Computed values

When the V_O–H complex in ruthenium(IV) oxide (RuO2) (space group P4_2/mnm) (H next to 3 Ru and 1 O) is calculated with RPBE on rescaled r2SCAN geometries (remark: not checked against measurements; run without spin, though r2SCAN would give the crystal moments), the binding energy of interstitial H to the vacancy (positive if they attract, without zero-point energy) is 0.93 eV and the binding energy of interstitial H to the vacancy (positive if they attract, with zero-point energy from r2SCAN) is 1.07 eV.
When the Ge_{Si}–K_{i} center in low quartz (silicon dioxide) (charge +1) is calculated with r²SCAN, the Bader charge of O (one atom 1.6 Å from the defect's centre) is -1.47 e, the Bader charge of O (one atom 1.8 Å from the defect's centre) is -1.46 e, the Bader charge of O (one atom 2.1 Å from the defect's centre) is -1.45 e, the Bader charge of Si (one atom 2.7 Å from the defect's centre) is 3.25 e, the Bader charge of O (one atom 3.1 Å from the defect's centre) is -1.64 e and the Bader charge of O (mean over 2 atoms 3.2 Å from the defect's centre, the lower in value of 2 sorts there) is -1.64 e.
We ran RPBE//rev-vdW-DF2 on the reaction HCOOH* → HCO* + OH* on Ru(0001) precovered with 1.9 (EtCp) per nm² (1.59 nm² cell) (remark: an adsorbed state may be short-lived) and found that its reverse activation barrier from the separately adsorbed products is 0.30 eV.
When a Cl atom (in AlCl; bonded to Al) of reacted AlCl3 (split into AlCl (on Mo) and 2 × Cl (on Mo)) on clean Mo(110) surface (coverage 0.89 per nm²) is calculated with PBEsol ΔSCF on r2SCAN+rVV10 geometries (remark: not checked against measurements; other products may be lower; a charge-transfer final state, so the main line may lie higher), the core-level Cl 2p3/2 binding-energy shift (relative to Cl bonded to Al in gaseous AlCl3, after adding the adsorbate-free surface's work function) is -2.97 eV.
When the Al_{Zn}–O_{i} center in IGZO (InGaZnO4) (space group P2/m) (with its cations ordered, in its lowest form at each charge) is calculated with r²SCAN (remark: not checked against measurements), the relaxation volume (charge +1, Fermi level at the valence band top) is 9.7 Å³, the relaxation volume (charge +1, Fermi level at the conduction band bottom) is 12.9 Å³, the slope of the formation energy with tensile biaxial strain in the (001) plane (charge +1, Fermi level at the valence band top) is 21 meV/% and the slope of the formation energy with tensile strain under uniaxial stress along [100] (charge +1, Fermi level at the valence band top) is 25 meV/%.
When the reaction N-H* + HfCp(NMe2)3 → N-Hf(C5H5)(NMe2)2* + HNMe2 (HfCp(NMe2)3 = (cyclopentadienyl)tris(dimethylamido)hafnium) at a full inhibitor layer of CF3COOH (bound by CF3COOH + NH2* → C2O2F3* + NH3; 3.4 per nm²) on amorphous Si3N4 with 4.3 NH2 and 4.3 NH per 100 Å² of surface (1.16 nm² cell) is calculated with rev-vdW-DF2//r2SCAN+rVV10 (remark: not checked against measurements; from a constrained structure, not a true saddle; its edge-sharing tetrahedra may be unusually reactive; one patch of a glass that a learned potential made; the slab has a lower form), the transition-state energy (relative to the separated reactants) is 2.20 eV, the activation barrier (from the adsorbed state) is 2.78 eV and the shift of the transition-state energy by the inhibitor (inhibited less uninhibited surface, each at its best site) is 2.50 eV.
When CH3CH(CH3)NCCH* dissociation to CH3C(CH3)NCCH* + H* on the CoSi(100) surface exposing both Co and Si is calculated with RPBE//rev-vdW-DF2, the activation barrier from the adsorbed reactant is 1.20 eV.
When a threefold-coordinated Si atom with one dangling bond and three Si neighbours, near the interface between Al2O3 and Si(001) (0.9 Å into the Si from interface 1, the upper (001) face of Si against Al2O3, total charge +1, reaction: Si-H + H on an anion → bare Si + H2) is calculated with HISS (remark: one path at one site in one model; the end was held apart, and is no minimum; a doubtful saddle; no saddle lies above both ends; the same calculation in HSE06 missed its lab check), the reverse barrier is 0.00 eV.
We ran optB88-vdW//rev-vdW-DF2 on dissociation of adsorbed SiClF into SiCl* and F* on Si-terminated NbSi2(10-12) (remark: not checked against measurements) and found that its reaction energy (each species adsorbed separately) is -0.30 eV.
We ran ωB97M-V//ωB97X-D3(BJ) on the gas-phase dissociative ionization e⁻ + AlCl(OMe) → AlCl + OCH3⁺ (rearranged) + 2 e⁻ (remark: not checked against measurements) and found that its thermochemical threshold energy at 0 K is 9.75 eV.
We ran PBE0-D3(BJ) on r2SCAN+rVV10 geometries on the reaction Si-Si + HCl → Si-Cl + H-Si of one molecule with one Si-Si bond in hydrogenated amorphous silicon-carbon alloy (a-SiC:H) with 42 at.% H (model composition Si40C44H60) (at one 2.49 Å bond picked for a low product, with the attacked Si bonded to 1 H, 2 C and 1 Si, and the leaving Si to 3 C and 1 Si at angles of 98°, 107° and 135° to the bond) (remark: barely checked against measurements; the glass is a bond-switching model; probably about 0.2 eV too low, to judge by coupled cluster on molecules; the highest of 3 saddles) and found that its transition-state energy (relative to the free gas and the empty glass) is 2.32 eV and its activation barrier (from the molecule's lowest state beside the bond) is 2.10 eV.
We ran LAK on Rh2Ga9 intermetallic (space group P2_1/c) (r2SCAN structure, axes b < a < c) and found that its mean Fermi velocity is 6.19 ×10⁵ m/s.
When a free-standing (011) slab of polar orthorhombic (Pca21) ZrO2 with 8 cation layers (polar axis c, bare, faces named by its polarization as cut) is calculated with HSE06 on r2SCAN+rVV10 geometries (remark: not checked against measurements; the film left that phase as it relaxed, and what it became depends on the search; the k-mesh can miss a band edge), the ionisation energy (polarization's positive face) is 6.89 eV, the ionisation energy (polarization's negative face) is 6.89 eV, the electron affinity (polarization's positive face) is 1.66 eV, the electron affinity (polarization's negative face) is 1.66 eV and the theoretical band gap (counting any surface states) is 5.22 eV.
When the reaction SnH2* + 2 F* → Sn vacancy + SnH2F2(g) at a top Sn atom (originally bonded to 5 O and 1 F) on SnO2(110) (rutile, fluorinated, F coverage 9.3 nm⁻²) (1.29 nm² cell) is calculated with r2SCAN+rVV10 (remark: not checked against measurements; a state may be metastable; sensitive to the slab's thickness), the desorption energy of the etch product is 3.45 eV.
When H_{N} in wurtzite aluminum nitride (charge +2) is calculated with HSE06, the distance from H to Al (the 3 nearest Al) is 2.02 Å, the stretching force constant between H and Al (the 3 nearest Al) is -0.7 eV/Å², the distance from H to Al (the 4th nearest Al) is 2.61 Å and the stretching force constant between H and Al (the 4th nearest Al) is -1.0 eV/Å².
We ran ωB97X-D3(BJ) on gaseous C6F14⁻ (doublet, much stretched, anion of: perfluorohexane) and found that its least positive Hirshfeld charge on one F atom is -0.47 e, its most positive Hirshfeld charge on one F atom is -0.07 e, its least positive Hirshfeld charge on one C atom is -0.08 e, its most positive Hirshfeld charge on one C atom is 0.19 e, its lowest Hirshfeld spin population on one F atom is 0.00 and its highest Hirshfeld spin population on one F atom is 0.29.